Calculated properties

| formula | case | functional | remark | nuclear quadrupole coupling constant C_Q of ⁶⁷Zn [MHz] |
|---|---|---|---|---|
| amorphous InGaZnO4 (cooled at 3 K/ps) | Zn atom (bonded to 4 O; 3.82 Å from the defect) at an O vacancy holding two H (charge 0; as two H on metals; the missing O was bonded to 1 In, 1 Ga and 2 Zn; nearest metals Ga at 1.9 Å, Zn at 2.2 Å, In at 2.4 Å, Zn at 2.5 Å and Ga at 3.5 Å) | LAK on r²SCAN geometries | such values missed their lab check; a learned potential made the glass; the sign means little, as η is near 1 | 32.4 |